Calculated properties

With HSE06, we obtain for NaBiMgIrO6 (R3) a band gap by HSE06 of 1.03 eV.
Calculations on NiCoS4 (P21/c) with r2SCAN yield a density of 4.63 g/cm³, an energy above competing phases of 7 meV/atom, a cohesive energy of 3.97 eV/atom and a states at Fermi level of 0.16 per eV per atom.
With r²SCAN+rVV10, we obtain for Ba2GeTe2Se2 (P21/m) a formation energy of -1.45 eV/atom.
Calculations on YRu5Si3B (P4/nmm) (spin-unpolarized) with r2SCAN yield a Young's modulus of 276 GPa.
With PET-MAD, in a cluster expansion on structures that the potential relaxed and DFT didn't, we obtain for Zr3Ti2Sb3S (P63/mcm) (pair: Ti Zr) (remark: or higher) a temperature of full disorder by a learned potential's cluster expansion of 4000 K.
Calculations on Li3InCl6 (Fmmm) with r²SCAN+rVV10 yield a theoretical band gap of 4.08 eV.
With r2SCAN, we obtain for Sc4Hf6Ni9 (P-1) a formation energy of -0.37 eV/atom.
With r²SCAN+U, we obtain for MnF4 (P-1) (remark: the magnetic order is undecided) a largest atomic moment of 2.35 μB, a magnetisation of 0.00 T and a lead of parallel spins over the best other order of -4 meV per magnetic atom.